[ωB97M-V without VV10//ωB97X-D3(BJ)] gaseous MgCl(NHMe), name: chloro(methylamido)magnesium: dipole moment = 2.15 D
[scalar-relativistic r2SCAN] isolated neutral Cl–Rh atom pair, lowest electronic state located, positive if the negative end points away from Rh: electric dipole moment μ(r = 0.25 Å) = -0.64 D, electric dipole moment μ(r = 0.3 Å) = -0.19 D, electric dipole moment μ(r = 0.35 Å) = -1.68 D, electric dipole moment μ(r = 0.4 Å) = -0.40 D, electric dipole moment μ(r = 0.45 Å) = -0.36 D, electric dipole moment μ(r = 0.5 Å) = -0.36 D
[scalar-relativistic r2SCAN] isolated neutral Ge–La atom pair, lowest electronic state located, positive if the negative end points away from La: electric dipole moment μ(r = 0.3 Å) = -0.14 D, electric dipole moment μ(r = 0.35 Å) = -0.76 D, electric dipole moment μ(r = 0.4 Å) = 0.54 D, electric dipole moment μ(r = 0.45 Å) = -1.09 D, electric dipole moment μ(r = 0.5 Å) = -2.03 D, electric dipole moment μ(r = 0.6 Å) = 2.48 D
[PBE0-D3(BJ)] gaseous SbH2Cl: dipole moment = 2.35 D, E(HOMO) = -7.71 eV, computed HOMO-LUMO separation = 5.91 eV, vibrational zero-point energy = 38.0 kJ mol⁻¹, standard molar entropy at 298 K = 279 J/(mol K), wavenumber of the strongest IR-active mode in the harmonic approximation = 1954 cm-1